triclinic C18H42O2OsP2 (P-1); r2SCAN+rVV10; mean Bader basin volume (Os) 22.9 Å³; mean Bader basin volume (H) 6.5 Å³; mean Bader basin volume (C) 9.3 Å³; mean Bader basin volume (P) 10.5 Å³; mean Bader basin volume (O) 18.4 Å³
SrP7 (P21/c); r2SCAN shifted to the HSE06 gap; refractive index at 589 nm (at 15° from c) 3.20; refractive index at 589 nm (along b) 3.81; refractive index at 589 nm (at 49° from a) 4.05